Simulation summary

C16H12BrN (space group C2) by r2SCAN+rVV10 → quadrupole coupling size (Br) 554 MHz, highest NQR line (Br) 277 MHz
WMn2Pd9 (space group P4/mmm) by DFT-r2SCAN → mean Bader charge (W) 1.18 e, mean Bader charge (Mn) 0.94 e, mean Bader charge (Pd) -0.34 e
Ta2FeB2 (space group Immm) by DFT-r2SCAN → volume 11.2 Å³ per atom
Y2Ag3AuAl4 (space group P-4m2) by DFT-r2SCAN → mean Bader basin volume (Y) 17.1 Å³, mean Bader basin volume (Ag) 29.1 Å³, mean Bader basin volume (Au) 29.7 Å³, mean Bader basin volume (Al) 11.6 Å³
ScCmO4 (space group P4/mmm) by DFT-r2SCAN → electrons per atom (filled shells, O 2p) 4.7, band centre from the Fermi level (filled shells, O 2p) -2.70 eV
SrAg4Zn2 (space group I4/mmm) by DFT-r2SCAN → mean Bader basin volume (Sr) 17.7 Å³, mean Bader basin volume (Ag) 21.2 Å³, mean Bader basin volume (Zn) 16.0 Å³
Zn2Mn3O8 (space group P63mc) by DFT-HSE06 → theoretical band gap 2.83 eV
Y2PSe (space group R-3m) by DFT-r2SCAN → elastic constant (C11) 160 GPa, elastic constant (C12) 42.2 GPa, elastic constant (C13) 56.7 GPa, elastic constant (C33) 139 GPa, elastic constant (C44) 70.9 GPa, elastic constant (C14) 21.6 GPa
BaNiAtO6 (space group C2) by r2SCAN+U → hole mass (at 19° from [10−1]) 3.9 m_e, hole mass (at 14° from [101]) 7.6 m_e, hole mass (along b) 7.8 m_e
LiLaOTe (space group P4/nmm) by DFT-HSE06 → theoretical least direct gap 3.12 eV, theoretical band gap with spin-orbit coupling 2.65 eV, theoretical least direct gap with spin-orbit coupling 2.83 eV
MgCu2-type BaRh2 by DFT-r2SCAN → field gradient Vzz (Ba) 0.00 ×10²¹ V/m², field gradient Vzz (Rh) -4.50 ×10²¹ V/m², field gradient's asymmetry (Rh) 0.00
Ra3Sc4O9 (space group R-3m) by DFT-r2SCAN → electron mass (in the ab plane) 0.98 m_e, electron mass (along c) 0.59 m_e
MgAu2Ga (space group P63/mmc) by DFT-r2SCAN → theoretical band gap with spin-orbit coupling 0.00 eV
Cu2ZnZrS4 (space group I-42m) by DFT-r2SCAN → mean Bader basin volume (Cu) 13.9 Å³, mean Bader basin volume (Zn) 13.0 Å³, mean Bader basin volume (Zr) 15.2 Å³, mean Bader basin volume (S) 25.7 Å³
VCrRhPt (space group I-4m2) by DFT-r2SCAN → permittivity at 633 nm (ε1) 6.3, permittivity at 633 nm (ε2) 33
GeSe2 (space group Fdd2) by r2SCAN+rVV10 → elastic constant (C44) 7.4 GPa, elastic constant (C55) 17.2 GPa, elastic constant (C66) 13.6 GPa
Sr2Cu3O4I2 (space group I4/mmm) by r2SCAN+U → nearest neighbours (Cu–O) 1.96 Å, nearest neighbours (Sr–O) 2.60 Å, nearest neighbours (Sr–I) 3.35 Å
Zr6VTe2 (space group P-62m) by DFT-r2SCAN → electrons per atom (filled shells, Te 5p) 4.2, band centre from the Fermi level (filled shells, Te 5p) -5.12 eV
Na6CuF8 (space group I4/mmm) by r2SCAN shifted to the HSE06 gap → refractive index at 589 nm (across c) 1.34, refractive index at 589 nm (along c) 1.33
PdRhF6 (space group R-3) by DFT-r2SCAN → mean Bader charge (Pd) 1.57 e, mean Bader charge (Rh) 1.82 e, mean Bader charge (F) -0.57 e
YbGa4 (space group C2/m) by DFT-r2SCAN → states at Fermi level with spin-orbit coupling 0.37 per eV per atom
Sc2VRu3 (space group Cmmm) by DFT-r2SCAN → interband ε2 (0.5 eV) 28, interband ε2 (0.75 eV) 23, interband ε2 (1 eV) 15, interband ε2 (1.25 eV) 18, interband ε2 (1.5 eV) 31, interband ε2 (2 eV) 38
La2Sc2BiSb (space group I4mm) by r2SCAN+rVV10 → theoretical band gap 0.00 eV
CaCuP (space group I41md) by DFT-r2SCAN → formation energy -0.94 eV per atom